Calculated properties

crystal & case & method & remark & log10(reaction probability per collision from the gas) at 300 °C, site blocking by the layer ignored \\
\hline
*CH3CH2I → *CH2CH2I + *H on C2H5*-precovered Ru(0001), 4.9 C2H5* nm⁻² & 1.02 nm² cell & harmonic transition-state theory on RPBE//rev-vdW-DF2 & the layer has a lower arrangement that the search missed; the barrier may be too high, as the path starts above the reactants' lowest state; the search may have missed a lower arrangement of the layer; any barrier to entering the layer is left out & -21.2 \\
the reaction MoO2I2* → MoOI2* + O* on Mo(321) precovered with 10.8 H per nm² & 1.11 nm² cell & harmonic transition-state theory on r2SCAN+rVV10//rev-vdW-DF2 & the same calculation in rev-vdW-DF2 missed its lab check on clean surfaces' barriers; the layer rearranges into a higher form than its reference, and a lower one may exist; may be too fast, as any rise to the separated fragments isn't counted & 0.0 \\